Computed values

amorphous mixed oxide of indium, gallium and zinc in the atomic proportions 1:3:6, H atom (neighbours Zn at 1.73 Å (which has 3 O), In at 1.88 Å (5 O); nearest O at 2.55 and 2.67 Å) at an O vacancy with one H 2.3 Å away (charge -1; as H on metal; the missing O was bonded to 1 Ga and 3 Zn; the metals nearest to the vacant site are Ga at 1.5 Å, Zn at 1.7 Å, Zn at 1.7 Å, Zn at 2.6 Å and In at 3.4 Å); r2SCAN meta-GGA (remark: such values missed their lab check, which had only other elements; a learned potential made the glass; metals trap two of the electrons, and in HSE06 such forms are almost never as stable as charge +1); ²H C_Q: 0.063 MHz; EFG asymmetry parameter η: 0.10
amorphous InGaO_x (In/Ga = 1/2), H atom (neighbours Ga at 1.71 Å (which has 4 O), In at 2.04 Å (5 O), In at 2.34 Å (5 O); nearest O at 2.40 and 2.41 Å) at an O vacancy holding one H (charge +1; as H on metal; the missing O was bonded to 3 In and 1 Ga; nearest metals Ga at 1.9 Å, In at 2.1 Å, In at 2.3 Å, In at 2.7 Å and In at 3.6 Å); r2SCAN meta-GGA (remark: such values missed their lab check, which had only other elements; a learned potential made the glass); ²H C_Q: 0.043 MHz; EFG asymmetry parameter η: 0.67
amorphous InZnO_x (In/Zn = 5/1), H atom (neighbours In at 1.87 Å (which has 5 O), In at 1.88 Å (3 O); nearest O at 2.59 and 2.63 Å) at an O vacancy holding two H (charge 0; as two H on metals; the missing O was bonded to 3 In; nearest metals In at 1.8 Å, In at 2.2 Å, In at 2.3 Å, In at 3.1 Å and In at 3.3 Å); r2SCAN meta-GGA (remark: such values missed their lab check, which had only other elements; a learned potential made the glass; includes a lasting rearrangement of the glass); ²H C_Q: 0.068 MHz; EFG asymmetry parameter η: 0.20
amorphous mixed oxide of indium, gallium and zinc in the atomic proportions 3:1:2, H atom (of a hydroxyl; nearest O at 0.972 and 2.14 Å; its O has Zn at 1.95 Å (which has 4 O), In at 2.26 Å (5 O), In at 2.47 Å (7 O)) at interstitial H (charge -1; as a hydroxyl; nearest metals Zn at 2.6 Å, In at 2.8 Å, Ga at 2.8 Å, In at 2.8 Å and Zn at 2.9 Å); LAK on r²SCAN geometries (remark: such values missed their lab check, which had only other elements; a learned potential made the glass; it may ionize in a larger cell; metals trap two of the electrons, and in HSE06 such forms are almost never as stable as charge +1); ²H C_Q: 0.274 MHz; EFG asymmetry parameter η: 0.02
amorphous mixed oxide of indium, gallium and zinc in the atomic proportions 2:1:1, H atom (neighbours In at 1.77 Å (which has 4 O), In at 2.30 Å (4 O); nearest O at 2.49 and 2.51 Å) at an O vacancy with one H 2.6 Å away (charge -1; as H on metal; the missing O was bonded to 2 In and 2 Zn; the metals nearest to the vacant site are Zn at 1.6 Å, In at 1.9 Å, In at 2.1 Å, Zn at 2.5 Å and Zn at 3.5 Å); r2SCAN meta-GGA (remark: such values missed their lab check, which had only other elements; a learned potential made the glass; metals trap two of the electrons, and in HSE06 such forms are almost never as stable as charge +1); ²H C_Q: 0.062 MHz; EFG asymmetry parameter η: 0.06
amorphous In-Ga-Zn oxide (In:Ga:Zn = 5:1:3), H atom (neighbours In at 1.83 Å (which has 4 O); nearest O at 2.63 and 2.74 Å) at an O vacancy with one H 2.5 Å away (charge -1; as H on metal; the missing O was bonded to 3 In and 1 Zn; the metals nearest to the vacant site are In at 1.6 Å, In at 1.8 Å, Zn at 2.7 Å, In at 2.7 Å and In at 3.3 Å); r2SCAN meta-GGA (remark: such values missed their lab check, which had only other elements; a learned potential made the glass; metals trap two of the electrons, and in HSE06 such forms are almost never as stable as charge +1); ²H C_Q: 0.041 MHz; EFG asymmetry parameter η: 0.20
amorphous mixed oxide of indium, gallium and zinc in the atomic proportions 10:1:1, H atom (neighbours In at 1.92 Å (which has 5 O), In at 2.12 Å (5 O); nearest O at 2.42 and 2.45 Å) at interstitial H (charge -1; as H on metal; nearest metals In at 1.9 Å, In at 2.1 Å, Ga at 2.3 Å, Ga at 2.6 Å and In at 2.8 Å); LAK on r²SCAN geometries (remark: such values missed their lab check, which had only other elements; a learned potential made the glass; usually not the lowest form at this charge); ²H C_Q: 0.045 MHz; EFG asymmetry parameter η: 0.23
amorphous InGaO_x (In/Ga = 2/1), H atom (neighbours In at 1.99 Å (which has 4 O), In at 2.11 Å (5 O), In at 2.31 Å (5 O); nearest O at 2.57 and 2.57 Å) at an O vacancy holding one H (charge +1; as H on metal; the missing O was bonded to 4 In; nearest metals In at 2.1 Å, In at 2.1 Å, In at 2.4 Å, In at 2.5 Å and Ga at 3.4 Å); HSE06 on r²SCAN geometries (remark: such values missed their lab check, which had only other elements; a learned potential made the glass); ²H C_Q: 0.041 MHz; EFG asymmetry parameter η: 0.36